Calculated properties

| formula | case | method | remark | ΔE_rxn for the ligand-uptake step [eV] |
|---|---|---|---|---|
| LaF3 (0001) | reaction LaH2* + F* + SiH4(g) → LaH3* + SiH3F(g) at a top La atom (originally bonded to 9 F), 1.33 nm² supercell | ωB97M-V//r2SCAN+rVV10 | not checked against measurements | 1.24 |